DFT results

## Ta (Im-3m), randomly placed Zn atoms on Ta sites, 12.0 per 100 lattice sites
PBEsol results
typical Zn–Zn NN distance: 3.13 Å
typical distance d(Zn–Ta) to the closest Ta atom: 2.78 Å
typical Ta–Ta NN distance: 2.78 Å